{"formula": "bilayer of GaSe-type Ga2SSe (Se-Ga-Ga-S from the bottom) on ZrS2 in AbC AbbA stacking", "case": "site order bottom to top, uppercase = anion, coherently strained layers", "xc": "rev-vdW-DF2", "remark": "not checked against measurements", "VBM energy with the top-side vacuum level set to zero [eV]": -6.239, "conduction band minimum relative to the top vacuum level [eV]": -5.637}
{"formula": "a bilayer of GaSe-type In2SSe (S-In-In-Se from the bottom) on InSe in AbbA BaaB stacking", "case": "sites lettered from the bottom, anions in capitals, strained to a common lattice", "xc": "HSE06 on r2SCAN+rVV10 geometries", "remark": "not checked against measurements", "valence band maximum with respect to the top-side vacuum level, at 0.15 of the Γ→K distance [eV]": -6.194, "layer-projected weight of the valence band maximum (VBM) on layer 1 from the bottom [%]": 59, "layer-projected weight of the valence band maximum (VBM) on layer 2 from the bottom [%]": 41, "CBM at Γ vs. vacuum (top surface) [eV]": -4.246, "projected weight of the lowest-energy conduction band state on layer 1 from the bottom [%]": 24, "projected weight of the lowest-energy conduction band state on layer 2 from the bottom [%]": 76}
{"formula": "AbbA CbbC Ga2SeTe homobilayer of GaSe-type layers, sequence Te-Ga-Ga-Se / Se-Ga-Ga-Te from the bottom up", "case": "stacking notation starts at the bottom, capitals mark anions", "xc": "HSE06 on r2SCAN+rVV10 geometries", "remark": "not checked against measurements", "valence band maximum with respect to the top-side vacuum level, at 0.07 of the Γ→K distance [eV]": -5.419, "layer-projected weight of the valence band maximum (VBM) on layer 1 from the bottom [%]": 50, "layer-projected weight of the valence band maximum (VBM) on layer 2 from the bottom [%]": 50, "CBM at Γ vs. vacuum (top surface) [eV]": -3.646, "projected weight of the lowest-energy conduction band state on layer 1 from the bottom [%]": 50, "projected weight of the lowest-energy conduction band state on layer 2 from the bottom [%]": 50}
{"formula": "Ga2Te3 monolayer (α-In2Se3 prototype)", "case": "polar starting point (bottom metal in tetrahedra, top metal in octahedra), relaxed", "xc": "r2SCAN+rVV10", "remark": "not checked against measurements; the polar form is unstable; another form is lower than the polar one", "valence-band maximum (VBM) aligned to the vacuum above the slab (at a fraction 0.30 of the Γ→M line) [eV]": -5.375, "conduction band edge at M with respect to the vacuum level above the slab [eV]": -4.966}